Computed values

r²SCAN predicts that K2Cu2CrTe4 (space group C2/m) has an average of the 14 shortest interatomic distances from the K site of 3.782 Å.